Simulation summary

[r2SCAN+rVV10] a-Si0.577N0.423:H (48 at.% H, ρ = 2.353 g/cm³) (remark: a learned potential made the glass; the glass is under strong stress): electronic dielectric constant = 4.45, static dielectric constant = 7.95
[r2SCAN+rVV10] a-Al-Si-Ti-La-O (cation ratio Al:Si:Ti:La = 58:25:11:6) (remark: a learned potential made the glass): electronic dielectric constant = 2.96, static dielectric constant = 10.2
[r2SCAN+rVV10] a-(Hf0.8Ti0.2)O2 (remark: a learned potential made the glass): electronic dielectric constant = 4.60, static dielectric constant = 22.4
[r2SCAN+rVV10] a-ITZO (Zn:In:Sn = 50:40:10) (remark: a learned potential made the glass): electronic dielectric constant = 4.44, static dielectric constant = 15.9
[r2SCAN+rVV10] a-IZO (Zn:In = 58:42) (remark: a learned potential made the glass): electronic dielectric constant = 4.55, static dielectric constant = 15.9
[r2SCAN+rVV10] amorphous Hf79Ta21 oxide (remark: a learned potential made the glass): electronic dielectric constant = 4.37, static dielectric constant = 19.2
[r2SCAN+rVV10] a-Si11.3Zr10.2Hf9.1Al7.2O43N19.3 (remark: a learned potential made the glass): electronic dielectric constant = 4.39, static dielectric constant = 17.5
[r2SCAN+rVV10] a-Bi-Al-Ta-O (cation ratio Bi:Al:Ta = 61:32:7) (remark: a learned potential made the glass): electronic dielectric constant = 4.53, static dielectric constant = 23.3